Task: estimate the HSE06 result for CaLa₂Cd₃ (P4/mmm, No. 123) (fixed CaLa₂Zn₃ cell).
Answer: DOS within ~0.2 eV of EF 0.728 states/eV per atom

Task: estimate the G0W0+BSE result for Ca₄LaB₃O₁₀ (Cm, No. 8) (remark: doubtful).
Answer: Eb (lowest direct exciton) 0.822 eV, lowest optically allowed excitonic transition energy 6.117 eV and 589 nm refractive index with excitonic contributions included 1.764